## LaCrSe3 (#148)
HSE06 results
calculated smallest direct gap: 0.764 eV
largest spin moment on one atom: 3.163 μB

## C6F8O4 (P-1), +3% uniaxial strain along [100]
rVV10 results
volume: 12.1 Å³ per atom

## C6H11NO2 (#2), uniaxially strained by +0.5% along [010]
rVV10 results
remark: doubtful: the cell isn't fully relaxed
hole mass (harmonic mean over directions): 7.508 m_e
energy relative to the unstrained cell: -0.067 meV/atom
uniaxial stress, positive in tension: 0.159 GPa

## HfPdPtAl (#216)
MACE-MPA-0 (machine-learned potential) results
energy of formation: -0.96 eV per atom

## Mn4SiC2As (#187)
LDA results
remark: not the ground state; doubtful
lowest optical phonon at the zone centre (negative if imaginary): 78.59 cm⁻¹

## Sr3MnFeO7 (#63)
r2SCAN results
remark: not the ground state
density: 5.484 g/cm³
mean distance to the nearest neighbour: 2.058 Å
lattice constant a: 5.441 Å
lattice constant b: 19.87 Å
lattice constant c: 5.441 Å

## Mg5BeNiO8 (#71)
r2SCAN results
energy of formation: -2.48 eV per atom

## Zr3IrCoNiAl3 (#174), under biaxial strain of +2.4% in the (0001) plane
r2SCAN results
remark: doubtful
energy relative to the unstrained cell: 8.402 meV/atom

## Ba3Mg4Zn2Sb6 (#157), uniaxially strained by -1.6% along [11-20]
HSE06 results
calculated smallest direct gap: 1.229 eV
hole mass (harmonic mean over directions): 0.213 m_e
energy relative to the unstrained cell: 1.671 meV/atom
uniaxial stress, positive in tension: -1.041 GPa

## ZrCo7 (#187)
MACE-MPA-0 (machine-learned potential) results
lowest optical phonon at the zone centre (negative if imaginary): 71.31 cm⁻¹

## La4In5Se13 (#55), cell parameters taken from La4In5S13
r2SCAN results
mean distance to the nearest neighbour: 2.673 Å
mean distance from the Se site to its first shell of neighbours: 2.796 Å

## WO2 (tungsten dioxide) (#61)
TASK results
density of states within about 0.4 eV of the Fermi level: 0.271 states/eV per atom